DFT results

The Sr–Si complex (Sr_Zr–Si_Zr) in monoclinic ZrO2 (charge -1, spin 1/2, about C1 symmetry, nucleus: Sr with 8 O at 2.27 to 3.05 Å, part of the defect, 4.59 Å from the atom with the most spin) was studied in DD-PBE0 on HSE06 geometries (remark: this charge is never the stable one), where its ⁸⁷Sr quadrupolar coupling constant CQ equals 91.9 MHz and its Voronoi spin population of the atom equals 0.006 electrons. Within r2SCAN on HSE06 geometries, the Sr–S complex (Sr_Hf–S_O) in monoclinic HfO2 (space group P2_1/c) (charge +1, spin 1/2, on the O site with 3 Hf at a mean 2.08 Å, about C1 symmetry, nucleus: Sr with 6 O at 2.25 to 2.51 Å and 1 S at 2.74 Å, part of the defect, 2.74 Å from the atom with the most spin) (remark: this charge is never the stable one) is found to have a ⁸⁷Sr quadrupolar coupling constant CQ of 79.6 MHz and a Voronoi spin population of the atom of 0.020 electrons. Sr substituting for Ga (Sr_Ga) in wurtzite GaN (charge +1, spin 1, about Cs symmetry, nucleus: Sr with 5 N at 2.30 to 3.00 Å, part of the defect, 2.34 Å from the atom with the most spin) was studied in r2SCAN on HSE06 geometries (remark: the sign means little, as η is near 1), where its ⁸⁷Sr quadrupolar coupling constant CQ equals 46.8 MHz.